Relaxed structures from a DFT study of an O vacancy near the interface of SiO2 on relaxed Si0.25Ge0.75(001)

They can include metastable forms and reference structures, such as a clean host or a free molecule. Learned potentials proposed many of the starting structures, and made any amorphous part.

A reaction's end (Ge70H6O71Si66), relaxed in r2SCAN:
213
Lattice="11.2212 0 0 0 11.2212 0 0.0683 0.5976 30.4881" pbc="T T T"
O 10.601 5.558 0.145
O 11.152 0.317 0.353
O 3.58 11.12 0.439
Ge 6.689 1.157 0.508
Ge 1.7 7.426 0.521
O 5.372 9.289 0.474
Si 4.814 4.804 0.704
Si 6.691 6.373 0.729
Si 0.98 1.497 0.798
Si 10.103 10.373 0.845
Si 9.641 4.482 0.897
Si 5.891 8.356 1.724
Si 2.766 0.376 1.814
Ge 5.681 2.92 1.929
Ge 2.927 5.791 1.877
Ge 8.354 0.172 2.045
Ge 0.114 8.639 1.98
Ge 11.053 3.02 2.115
Ge 8.313 5.731 2.329
Ge 4.186 1.582 3.33
Ge 1.468 4.382 3.333
Ge 4.317 7.236 3.293
Ge 7.06 9.796 3.329
Ge 1.598 10.018 3.323
Ge 9.873 7.247 3.424
Ge 9.724 1.574 3.53
Ge 7.022 4.168 3.594
Si 2.926 8.596 4.746
Ge 5.594 11.277 4.692
Ge 0.046 0.108 4.758
Si 2.835 2.976 4.758
Ge 5.578 5.714 4.8
Ge 0.04 5.755 4.78
Si 8.486 8.578 4.829
Si 8.445 2.913 4.996
Ge 1.448 1.562 6.141
Ge 7.074 7.131 6.15
Ge 1.485 7.189 6.123
Ge 7.006 1.453 6.194
Si 4.182 4.327 6.176
Si 9.872 4.346 6.209
Si 4.242 9.937 6.162
Si 9.866 9.939 6.175
Ge 5.642 8.55 7.546
Ge 0.035 2.94 7.577
Ge 5.59 2.919 7.555
Ge 2.824 5.731 7.566
Ge 8.466 5.722 7.583
Ge 0.037 8.547 7.563
Ge 2.852 11.335 7.551
Ge 8.469 11.298 7.58
Ge 4.213 1.531 9.015
Ge 9.85 1.517 8.993
Ge 1.448 4.311 9.011
Ge 7.055 4.285 8.985
Ge 4.232 7.146 8.979
Ge 9.844 7.143 9.01
Ge 1.462 9.92 9.002
Ge 7.065 9.903 9.005
Si 2.849 2.939 10.405
Si 8.464 2.9 10.373
Ge 5.615 5.7 10.382
Ge 11.216 5.675 10.411
Si 2.865 8.53 10.394
Si 8.448 8.533 10.396
Ge 0.028 11.31 10.419
Ge 5.644 11.324 10.405
Ge 1.471 1.537 11.797
Ge 7.087 1.537 11.8
Si 9.813 4.239 11.767
Si 4.223 4.304 11.773
Ge 1.455 7.096 11.752
Ge 7.041 7.129 11.768
Si 4.248 9.909 11.757
Si 9.814 9.896 11.757
Ge 8.416 5.634 13.12
Ge 11.192 8.473 13.098
Ge 11.218 2.899 13.207
Ge 5.655 2.981 13.177
Ge 2.827 5.652 13.192
Ge 5.612 8.537 13.187
Ge 2.919 11.322 13.164
Ge 8.478 11.294 13.199
Ge 1.413 9.884 14.43
Ge 9.838 6.976 14.517
Ge 4.356 1.528 14.613
Ge 4.162 7.138 14.59
Ge 7.088 9.876 14.63
Ge 9.843 1.487 14.673
Ge 1.437 4.235 14.668
Ge 7.006 4.385 14.688
Si 8.511 8.4 15.898
Si 2.715 8.524 15.906
Si 2.839 2.79 16.019
Si 8.45 2.95 16.002
Ge 0.078 11.205 16.004
Ge 0.04 5.692 16.08
Ge 5.543 5.866 16.109
Ge 5.772 11.324 16.103
Si 10.384 9.238 17.039
Ge 3.756 10.307 17.082
Si 2.009 0.79 17.168
Si 0.917 7.654 17.193
Si 4.088 4.361 17.318
Si 7.071 1.721 17.427
Si 7.051 7.307 17.403
Ge 9.931 4.142 17.483
H 10.932 3.09 17.99
O 3.058 5.201 18.338
O 7.702 6.157 18.344
H 9.883 11.33 18.319
O 6.54 8.483 18.443
Si 5.349 2.814 18.501
H 10.089 9.279 18.492
H 3.935 9.927 18.55
O 1.817 0.809 18.832
O 7.914 1.421 18.836
O 4.311 1.597 18.904
O 1.044 7.577 18.86
Si 8.873 5.44 19.193
Si 8.957 11.548 19.415
Si 2.909 1.631 19.708
Si 2.328 4.695 19.7
O 9.888 6.603 19.732
O 2.316 3.111 19.774
O 0.792 5.167 19.765
O 8.025 10.264 19.799
O 5.983 3.301 19.908
Si 6.839 9.171 19.884
Si 0.266 6.685 19.968
O 8.147 4.733 20.465
O 5.437 9.8 20.458
O 9.905 0.836 20.647
Si 6.657 4.308 20.95
O 3.046 5.243 21.026
O 5.657 5.58 21.013
O 7.289 8.048 20.98
O 4.036 7.637 21.138
O 3.204 1.142 21.203
O 0.589 7.208 21.46
Si 4.26 6.106 21.609
Si 4.546 9.091 21.634
Si 10.599 11.564 22.033
O 3.252 9.934 22.082
O 10.062 10.055 22.208
O 1.001 11.474 22.158
O 6.771 3.528 22.347
Si 2.612 11.405 22.35
Si 7.005 8.012 22.578
O 5.601 8.803 22.855
O 6.96 6.5 23.137
Si 0.475 6.947 23.051
O 10.078 1.313 23.205
O 4.228 5.943 23.221
O 10.964 5.541 23.375
O 8.18 8.709 23.392
Si 9.683 9.213 23.521
O 10.785 8.076 23.739
O 3.129 0.644 23.813
O 1.917 6.993 23.758
Si 6.571 3.088 23.88
O 5.212 2.248 24.077
O 7.753 2.067 24.287
Si 3.219 6.33 24.429
Si 9.354 2.019 24.457
O 9.881 3.519 24.53
Si 10.147 5.079 24.694
Si 7.183 5.963 24.652
O 6.58 4.457 24.768
O 9.646 10.136 24.809
Si 4.103 1.39 24.876
O 8.774 5.903 24.897
O 2.864 5 25.268
O 3.908 7.407 25.415
O 3.191 2.436 25.693
O 6.5 7.021 25.68
O 9.718 1.254 25.84
O 11.038 5.304 26.017
O 4.782 11.595 25.954
O 0.585 10.842 26.134
Si 10.187 10.944 26.055
Si 3.246 3.89 26.373
Si 5.163 7.604 26.419
O 5.199 9.164 26.863
O 4.686 4.188 27.041
Si 4.506 10.595 27.215
O 9.569 10.266 27.387
O 2.896 10.462 27.357
Si 1.419 11.065 27.51
O 2.212 3.888 27.594
Si 10.776 5.146 27.598
O 1.352 1.417 27.827
O 4.989 6.711 27.761
O 9.268 5.638 27.951
O 10.968 3.605 28.108
Si 5.26 5.167 28.187
O 6.833 4.795 28.294
O 0.634 6.118 28.326
Si 1.2 2.916 28.376
Si 10.311 9.752 28.726
O 0.641 10.256 28.681
O 5.04 11.159 28.657
O 10.369 8.158 28.921
Si 8.096 5.458 29.047
O 4.557 4.952 29.63
Si 0.211 7.09 29.554
O 7.548 6.845 29.735
H 7.45 2.308 29.756
O 1.557 2.886 29.947
O 9.499 10.39 29.962
O 8.688 4.488 30.226
Si 5.107 11.33 30.293
H 2.77 9.046 30.477

A reaction's end (Ge70H6O71Si66), relaxed in HSE06:
213
Lattice="11.2212 0 0 0 11.2212 0 0.0683 0.5976 30.4881" pbc="T T T"
O 10.508 5.599 0.068
O 11.138 0.317 0.361
Ge 6.664 1.171 0.5
Ge 1.637 7.405 0.455
O 5.383 9.284 0.461
O 3.583 11.097 0.465
Si 4.783 4.827 0.733
Si 6.68 6.368 0.74
Si 0.985 1.475 0.805
Si 10.082 10.37 0.809
Si 9.632 4.506 0.894
Si 5.881 8.364 1.724
Si 2.761 0.365 1.828
Ge 5.659 2.933 1.931
Ge 2.887 5.825 1.872
Ge 0.089 8.64 1.95
Ge 8.339 0.187 2.019
Ge 11.067 3.048 2.092
Ge 8.309 5.749 2.341
Ge 4.161 1.61 3.337
Ge 1.452 4.416 3.341
Ge 4.28 7.276 3.284
Ge 7.043 9.825 3.324
Ge 1.566 10.024 3.316
Ge 9.851 7.285 3.428
Ge 9.705 1.609 3.5
Ge 6.997 4.191 3.594
Ge 0.023 0.147 4.741
Ge 5.578 0.091 4.691
Si 2.819 3.016 4.765
Ge 0.018 5.795 4.782
Ge 5.552 5.754 4.788
Si 2.902 8.633 4.752
Si 8.467 8.625 4.835
Si 8.43 2.944 4.988
Ge 1.419 1.607 6.136
Ge 1.457 7.237 6.133
Ge 7.043 7.179 6.145
Ge 6.984 1.497 6.194
Si 4.161 4.377 6.181
Si 9.843 4.393 6.204
Si 4.214 9.988 6.162
Si 9.841 9.998 6.178
Ge 5.614 8.607 7.545
Ge 2.829 0.174 7.551
Ge 5.576 2.974 7.558
Ge 11.233 2.999 7.574
Ge 2.804 5.787 7.572
Ge 8.441 5.778 7.582
Ge 11.232 8.613 7.57
Ge 8.446 11.36 7.593
Ge 4.183 1.599 9.021
Ge 9.82 1.601 9.004
Ge 1.415 4.38 9.015
Ge 7.03 4.352 8.995
Ge 4.199 7.218 8.986
Ge 9.805 7.216 9.014
Ge 1.433 9.997 9.012
Ge 7.029 9.966 9.009
Si 2.821 3.018 10.411
Si 8.45 2.997 10.399
Ge 5.587 5.775 10.384
Ge 11.19 5.763 10.415
Si 2.834 8.61 10.405
Si 8.406 8.605 10.41
Ge 5.612 11.391 10.414
Ge 11.221 11.401 10.427
Si 9.778 9.985 11.748
Ge 1.437 1.639 11.814
Ge 7.061 1.615 11.792
Si 4.186 4.395 11.776
Si 9.793 4.363 11.801
Ge 1.419 7.19 11.77
Ge 6.992 7.204 11.791
Si 4.211 9.983 11.778
Ge 11.148 8.578 13.107
Ge 11.216 3.041 13.237
Ge 5.632 3.071 13.153
Ge 2.8 5.755 13.21
Ge 8.395 5.765 13.173
Ge 5.552 8.595 13.225
Ge 2.871 11.406 13.171
Ge 8.456 11.382 13.196
Ge 1.347 9.992 14.451
Ge 4.311 1.635 14.575
Ge 9.816 1.618 14.642
Ge 9.782 7.161 14.589
Ge 7.059 9.945 14.611
Ge 1.415 4.406 14.737
Ge 6.968 4.468 14.68
Ge 4.08 7.224 14.679
Si 2.862 2.919 16.023
Si 8.404 3.031 15.983
Si 2.589 8.642 15.977
Si 8.488 8.6 16.016
Ge 0.045 11.374 15.986
Ge 5.717 11.4 16.003
Ge 5.534 5.917 16.132
Ge 11.188 5.886 16.145
Si 2.012 0.943 17.12
Ge 3.725 10.424 17.059
Si 7.219 1.548 17.339
Si 0.735 7.907 17.334
Si 10.207 9.66 17.302
Si 4.252 4.297 17.384
Si 7.032 7.347 17.424
Ge 9.908 4.204 17.463
H 10.95 3.162 17.902
O 8.404 0.871 18.285
O 7.77 6.238 18.348
Si 5.547 2.66 18.529
O 3.272 5.071 18.493
O 6.381 8.412 18.499
H 3.946 10.075 18.532
O 1.821 0.984 18.776
O 4.362 1.594 18.931
O 1.008 7.613 18.938
Si 9.176 10.912 19.109
Si 8.882 5.458 19.215
Si 2.962 1.619 19.734
O 0.875 5.144 19.699
Si 2.407 4.658 19.797
O 9.93 6.557 19.804
O 7.971 10.089 19.83
H 1.489 10.207 19.795
O 6.191 3.135 19.933
Si 6.742 9.059 19.939
O 2.432 3.092 20.028
Si 0.307 6.629 20.01
H 1.578 9.532 20.09
O 10.165 11.566 20.264
O 8.145 4.77 20.488
O 5.399 9.756 20.555
Si 6.703 4.228 20.981
O 5.591 5.396 21.025
O 7.194 7.93 21.025
O 3.222 0.93 21.15
O 2.974 5.308 21.144
O 4.135 7.576 21.286
O 0.651 7.13 21.5
Si 4.281 6.028 21.704
Si 4.576 9.047 21.776
Si 10.627 11.357 21.821
O 10.118 9.865 22.142
O 0.997 11.391 22.185
O 3.267 9.84 22.256
O 6.848 3.48 22.385
Si 2.608 11.322 22.376
Si 7.012 7.94 22.634
O 9.899 1.19 22.815
O 5.67 8.809 22.969
Si 0.57 6.895 23.092
O 6.911 6.431 23.182
O 4.273 5.819 23.307
O 11.104 5.481 23.424
O 8.259 8.565 23.388
Si 9.748 9.104 23.501
O 3.109 0.673 23.803
O 2.013 7.003 23.781
O 10.861 8 23.784
Si 6.615 3.006 23.901
O 5.242 2.19 24.075
O 9.88 3.428 24.149
Si 9.387 1.913 24.174
O 7.777 1.948 24.264
Si 3.268 6.292 24.483
Si 10.166 4.926 24.61
Si 7.214 5.871 24.675
O 6.629 4.36 24.812
O 8.817 5.788 24.82
O 9.704 10.071 24.754
Si 4.108 1.37 24.873
O 2.825 5.004 25.335
O 3.993 7.362 25.443
O 9.937 1.235 25.542
O 3.229 2.436 25.695
O 6.575 6.935 25.733
Si 10.289 10.935 25.942
O 4.766 11.556 25.947
O 10.942 4.968 26.016
O 0.673 10.762 26.088
Si 3.224 3.872 26.404
Si 5.243 7.571 26.446
O 5.269 9.142 26.864
O 4.644 4.197 27.092
Si 4.537 10.557 27.215
O 9.623 10.391 27.318
O 2.933 10.392 27.376
Si 1.46 11.007 27.486
O 2.165 3.837 27.597
Si 10.703 5.004 27.603
O 1.367 1.359 27.793
O 5.039 6.71 27.8
O 9.202 5.515 27.95
O 10.946 3.509 28.212
Si 5.229 5.16 28.239
O 0.53 6.071 28.242
Si 1.198 2.838 28.391
O 6.778 4.722 28.38
Si 10.31 9.781 28.651
O 0.656 10.224 28.652
O 5.049 11.147 28.656
O 10.333 8.177 28.788
Si 8.057 5.399 29.083
Si 0.134 7.084 29.45
H 7.411 2.318 29.738
O 4.492 4.989 29.665
O 7.528 6.806 29.744
O 1.61 2.801 29.944
O 9.51 10.395 29.905
O 8.657 4.458 30.276
Si 5.1 11.323 30.293
H 2.719 9.02 30.417

A reaction's end (Ge70H6O71Si66), relaxed in HSE06:
213
Lattice="11.2212 0 0 0 11.2212 0 0.0683 0.5976 30.4881" pbc="T T T"
O 10.589 5.568 0.166
O 11.147 0.308 0.372
Ge 6.688 1.151 0.509
Ge 1.698 7.421 0.536
O 5.372 9.282 0.48
O 3.586 11.111 0.455
Si 4.814 4.81 0.722
Si 0.975 1.49 0.792
Si 6.69 6.37 0.751
Si 9.636 4.486 0.912
Si 10.102 10.364 0.856
Si 5.887 8.355 1.732
Si 2.763 0.377 1.815
Ge 5.68 2.915 1.931
Ge 2.925 5.791 1.892
Ge 8.35 0.169 2.049
Ge 0.114 8.634 1.994
Ge 11.056 3.019 2.116
Ge 8.312 5.732 2.35
Ge 4.18 1.586 3.333
Ge 1.467 4.379 3.341
Ge 4.313 7.24 3.301
Ge 7.058 9.794 3.335
Ge 1.597 10.022 3.329
Ge 9.872 7.25 3.437
Ge 9.72 1.574 3.53
Ge 7.016 4.161 3.6
Ge 5.589 11.277 4.69
Ge 0.042 0.11 4.76
Si 2.833 2.977 4.764
Ge 5.575 5.715 4.802
Ge 0.038 5.753 4.785
Si 2.925 8.601 4.751
Si 8.483 8.579 4.837
Si 8.443 2.911 5
Ge 1.445 1.563 6.143
Ge 1.483 7.191 6.124
Ge 7.001 1.451 6.193
Si 4.178 4.329 6.178
Si 9.869 4.346 6.21
Ge 7.07 7.13 6.153
Si 4.24 9.94 6.165
Si 9.863 9.942 6.176
Ge 5.638 8.553 7.546
Ge 0.032 2.942 7.577
Ge 5.588 2.921 7.553
Ge 2.822 5.733 7.566
Ge 8.464 5.722 7.584
Ge 0.033 8.549 7.562
Ge 2.849 11.337 7.552
Ge 8.465 11.299 7.58
Ge 4.209 1.535 9.015
Ge 9.847 1.518 8.991
Ge 1.444 4.314 9.011
Ge 7.052 4.286 8.983
Ge 4.228 7.149 8.977
Ge 9.84 7.146 9.01
Ge 1.458 9.922 9.001
Ge 7.06 9.905 9.005
Si 2.845 2.943 10.404
Si 8.461 2.901 10.368
Ge 5.611 5.702 10.377
Ge 11.213 5.679 10.411
Si 2.86 8.533 10.391
Si 8.444 8.536 10.395
Ge 0.026 11.313 10.416
Ge 5.639 11.327 10.405
Ge 1.468 1.54 11.796
Ge 7.083 1.543 11.795
Si 9.81 4.239 11.759
Si 4.218 4.309 11.767
Ge 1.453 7.102 11.752
Ge 7.036 7.132 11.763
Si 4.239 9.912 11.752
Si 9.81 9.9 11.75
Ge 8.412 5.632 13.107
Ge 11.187 8.479 13.096
Ge 11.216 2.905 13.203
Ge 5.651 2.987 13.169
Ge 2.825 5.656 13.189
Ge 5.602 8.538 13.179
Ge 2.913 11.323 13.163
Ge 8.477 11.299 13.189
Ge 1.402 9.892 14.434
Ge 9.834 6.973 14.504
Ge 4.353 1.532 14.604
Ge 4.154 7.144 14.592
Ge 7.082 9.878 14.611
Ge 9.838 1.494 14.666
Ge 1.435 4.241 14.665
Ge 7 4.394 14.679
Si 8.504 8.4 15.87
Si 2.703 8.532 15.905
Si 2.843 2.796 16.01
Si 8.442 2.958 15.987
Ge 0.07 11.219 16.007
Ge 11.253 5.697 16.073
Ge 5.548 5.875 16.105
Ge 5.77 11.326 16.083
Si 10.369 9.24 17.01
Ge 3.754 10.317 17.07
Si 2.014 0.803 17.159
Si 0.902 7.663 17.187
Si 4.106 4.352 17.308
Si 7.083 1.705 17.406
Si 7.062 7.319 17.396
Ge 9.927 4.14 17.472
H 10.925 3.083 17.974
O 3.088 5.189 18.336
O 7.723 6.172 18.327
O 6.563 8.498 18.435
H 9.975 11.271 18.423
Si 5.367 2.798 18.487
H 10.037 9.253 18.454
H 3.94 9.936 18.538
O 1.822 0.833 18.82
O 7.969 1.382 18.775
O 4.315 1.595 18.882
O 1.019 7.584 18.853
Si 8.872 5.437 19.185
Si 8.982 11.537 19.445
Si 2.922 1.636 19.698
Si 2.345 4.699 19.693
O 0.808 5.164 19.731
O 9.892 6.58 19.742
O 2.344 3.119 19.789
O 8.028 10.27 19.827
O 5.995 3.287 19.893
Si 6.841 9.178 19.882
Si 0.268 6.672 19.961
O 8.134 4.73 20.448
O 5.434 9.803 20.442
O 9.874 0.87 20.699
Si 6.655 4.292 20.942
O 3.039 5.27 21.017
O 5.647 5.551 21.03
O 7.273 8.05 20.976
O 4.062 7.641 21.149
O 3.224 1.137 21.186
O 0.593 7.173 21.459
Si 4.26 6.108 21.616
Si 4.553 9.104 21.63
O 3.255 9.942 22.073
O 1.017 11.511 22.149
Si 10.615 11.591 22.057
O 10.105 10.076 22.231
O 6.784 3.505 22.333
Si 2.625 11.417 22.341
Si 7.003 8.038 22.574
O 5.61 8.842 22.85
Si 0.469 6.929 23.05
O 6.95 6.534 23.142
O 10.113 1.322 23.247
O 4.208 5.945 23.224
O 10.96 5.527 23.388
O 8.186 8.742 23.36
Si 9.693 9.217 23.518
O 10.769 8.058 23.719
O 3.145 0.653 23.801
O 1.901 6.989 23.772
Si 6.584 3.085 23.869
O 5.246 2.217 24.071
O 7.783 2.099 24.295
Si 3.209 6.332 24.436
Si 9.376 2.024 24.491
O 9.93 3.509 24.598
Si 7.169 5.965 24.643
O 6.555 4.464 24.737
Si 10.147 5.08 24.712
O 9.647 10.105 24.827
Si 4.12 1.387 24.87
O 8.757 5.875 24.884
O 2.867 5.007 25.282
O 3.906 7.408 25.415
O 3.223 2.45 25.676
O 6.494 7.015 25.682
O 9.7 1.228 25.862
O 11.02 5.354 26.035
O 4.774 11.589 25.96
O 0.575 10.824 26.141
Si 10.178 10.922 26.068
Si 3.254 3.892 26.376
Si 5.16 7.604 26.419
O 5.193 9.163 26.862
O 4.682 4.196 27.063
Si 4.499 10.59 27.219
O 9.564 10.249 27.401
O 2.89 10.457 27.36
Si 1.413 11.056 27.509
O 2.212 3.869 27.587
Si 10.768 5.15 27.61
O 1.345 1.409 27.809
O 4.99 6.716 27.762
O 9.263 5.634 27.976
O 10.966 3.601 28.083
Si 5.257 5.178 28.203
O 6.827 4.8 28.317
Si 1.191 2.905 28.36
O 0.631 6.1 28.354
Si 10.314 9.743 28.735
O 0.638 10.257 28.685
O 5.03 11.148 28.663
O 10.381 8.152 28.925
Si 8.09 5.458 29.069
O 4.555 4.979 29.645
Si 0.208 7.083 29.57
H 7.448 2.304 29.755
O 7.542 6.841 29.759
O 1.534 2.869 29.932
O 9.506 10.376 29.973
O 8.683 4.488 30.245
Si 5.104 11.319 30.298
H 2.766 9.038 30.479
